| Formula | Symmetry | Method | Remark | K0 [GPa] | lab value |
|---|---|---|---|---|---|
| Ni2ZrGe2 | I4/mmm | GGA-PBEsol | - | 165 | - |
| Pd16AgAu | C2/m | EAM (force field) | - | 186 | - |
| Sn2Sr3Ba3Te8 | No. 6 | PET-OMAD-S (machine-learned potential) | - | 32 | - |
| Al6FeMnSc8 | No. 139 | PET-OMat-S (machine-learned potential) | - | 82 | - |
| CsAsS3 | Immm | GGA-PBEsol | - | 9 | - |
| Zn3Ni2Pd | No. 123 | SevenNet-l3i5 (machine-learned potential) | - | 158 | - |
| scandium aluminate | No. 11 | rigid-ion Morse (force field) | - | 165 | ScAlO3 (orthorhombic perovskite, Pnma): bulk modulus = 218 GPa (298 K) |
| Ag7Au2 | No. 162 | GGA-PBEsol | - | 131 | - |
| Ti2N2O | Cmc21 | SevenNet-l3i5 (machine-learned potential) | - | 96 | - |
| Cr3Nb2Si | No. 194 | GGA-PBEsol | - | 241 | - |
| Co2FeCr | No. 12 | PET-OMat-S (machine-learned potential) | - | 61 | - |
| Hg4Zn4SeSTe6 | No. 8 | PET-OMat-S (machine-learned potential) | - | 40 | - |
| ordered Hf0.5Zr0.5W2 | No. 216 | r²SCAN | - | 228 | - |
| Sn2TiS2Se4 | No. 12 | rVV10 | - | 36 | - |
| Ga3AlP4S12Se4 | No. 1 | PET-MAD-S 1.6+D3(BJ) (machine-learned potential) | - | 28 | - |
| ZnHg3CdTe5 | No. 44 | GGA-PBEsol | - | 43 | - |
| InLa3Mg2 | No. 123 | MACE-MPA-0 (machine-learned potential) | - | 41 | - |
| AlCu2TeSe2 | No. 36 | MACE-MPA-0 (machine-learned potential) | - | 53 | - |
| VNi2Ga | I4/mmm | PET-OMat-S (machine-learned potential) | doubtful: it relaxed to a cell whose proportions differ from the given one's by over 8% | 180 | - |
| Mn2LiNa3Br4Cl4 | No. 6 | MACE-MPA-0 (machine-learned potential) | - | 18 | - |
| Ba3SrSe3Te | Immm | r²SCAN | - | 37 | - |
| thortveitite-type indium disilicate | - | r²SCAN | - | 171 | - |
| Au4Ti3 | No. 139 | GGA-PBEsol | - | 169 | - |
| Sn2SiGe3 | No. 119 | PET-OMat-S (machine-learned potential) | - | 51 | - |
| FeCoPt2 | Cm | SevenNet-l3i5 (machine-learned potential) | - | 267 | - |
| Ni6PdCo3 | No. 11 | r²SCAN | - | 216 | - |
| SnZrPb2O6 | No. 146 | HSE | - | 107 | - |
| AlZr4N2 | No. 63 | HSE | - | 172 | - |
| CrAu8Ag2 | P-1 | GGA-PBEsol | not the ground state | 157 | - |
| BaRhPdSb2 | P4/nmm | PET-MAD-S 1.6 (machine-learned potential) | - | 84 | - |
| Ag4Ni5CoRh2 | No. 1 | PET-OMat-S (machine-learned potential) | - | 145 | - |
| Pd2Cu4Ag | Cm | PET-OMat-S (machine-learned potential) | - | 139 | - |